DFT results

monoclinic La8Sn2Ge [C2/m]; DFT-r2SCAN; mean Bader charge (La): 0.72 e; mean Bader charge (Sn): -1.89 e; mean Bader charge (Ge): -1.98 e